Computed values

Task: estimate the ωB97M-V//r²SCAN+rVV10 result for chlorotrimethylsilane on the bare MgO(100) surface (undissociated, 0.71 molecules/nm²) (remark: not checked against measurements; at best metastable, as a reacted form is lower in r2SCAN+rVV10).
Answer: adsorption energy (negative if bound) -0.53 eV

Task: estimate the RPA@PBEsol//r²SCAN+rVV10 result for HfCl4 adsorbed on hydroxylated β-Ga2O3(010) with 5.8 terminal OH and 5.8 bridging OH per nm² (undissociated, 0.73 molecules/nm²) (remark: not checked against measurements).
Answer: adsorption energy (negative if bound) -2.28 eV

Q: What does optB88-vdW//rev-vdW-DF2 give for TiI4 adsorbate on the silicon-terminated (111) face of TiSi2 in the C54 structure (remark: the same calculation in rev-vdW-DF2 missed its lab check; some starts fell apart, so it may be short-lived)?
A: The adsorption energy E_ads (negative = bound) is -1.44 eV and the formation energy (reference species: Ti(s), HI(g), H2(g)) is -6.18 eV.

Q: What does ωB97M-V//r²SCAN+rVV10 give for AlMeCl2 adsorbed on hydroxylated monoclinic HfO2(-111), with 2.3 terminal OH and 2.3 bridging OH per nm² (coverage 0.76 per nm², intact) (remark: not checked against measurements; counts from the monomer, though the vapour can be largely dimers; a bond of the surface opens)?
A: The adsorption energy (negative if bound) is -3.26 eV.

Task: estimate the r²SCAN+rVV10 result for atomic Cl adsorbed on amorphous SiO2 with 4.1 Si-CH3 per nm² (coverage 0.69 per nm²) (remark: not checked against measurements; one small patch, and a learned potential made the glass; at best metastable, as a reacted form is lower in r2SCAN+rVV10).
Answer: adsorption energy (negative if bound) -0.43 eV and adsorption energy using one-half the total energy of free Cl2 as the zero 0.88 eV

Task: estimate the HSE06-D3//r²SCAN+rVV10 result for hexafluorobutadiene adsorbed on bare Ge(100), with buckled dimers (p(2×2)) (undissociated, 0.78 molecules/nm²) (remark: the same calculation in r2SCAN+rVV10 missed its lab check).
Answer: adsorption energy (negative if bound) -2.02 eV

Task: estimate the optB88-vdW//rev-vdW-DF2 result for CH3CN on Si-terminated CoSi2(111) (remark: the same calculation in rev-vdW-DF2 missed its lab check).
Answer: adsorption energy E_ads (negative = bound) -1.18 eV and formation energy referenced to gas-phase CH4, NH3 and H2 2.12 eV

Task: estimate the RPBE-D3//r²SCAN+rVV10 result for phenol adsorbed on Si(100)-(2×1), with one H on each dimer atom (undissociated, 0.85 molecules/nm²) (remark: not checked against measurements).
Answer: adsorption energy (negative if bound) -0.36 eV

Q: What does HSE06-D3//r²SCAN+rVV10 give for MoO2Cl2 adsorbed on bare rutile-phase TiO2(110) (undissociated, 0.87 molecules/nm²) (remark: not checked against measurements; depends on the slab's thickness; at best metastable, as a reacted form is lower in r2SCAN+rVV10)?
A: The adsorption energy (negative if bound) is -1.70 eV.

Task: estimate the optB88-vdW//rev-vdW-DF2 result for CO adsorbed on Mo(110) precovered with 8.0 O per nm² (1.12 nm² cell) (remark: the same calculation in rev-vdW-DF2 missed its lab check on clean surfaces).
Answer: adsorption energy E_ads (negative = bound) -1.44 eV and shift in adsorption energy vs. the clean surface (positive if weaker) 0.46 eV

Q: What does RPBE-D3//r²SCAN+rVV10 give for trifluoroacetylacetone (enol) adsorbed on hydroxylated monoclinic ZrO2(-111), with 4.5 bridging OH per nm² (coverage 0.75 per nm², intact) (remark: not checked against measurements; at best metastable, as a reacted form is lower in r2SCAN+rVV10; a bond of the surface opens)?
A: The adsorption energy (negative if bound) is -1.03 eV.

Q: What does r²SCAN+rVV10 give for MgCp2 adsorbed on bare α-Al2O3(0001) (coverage 0.73 per nm², intact) (remark: not checked against measurements; partly dissociated, with a bond stretched by over 18%)?
A: The adsorption energy (negative if bound) is -3.57 eV.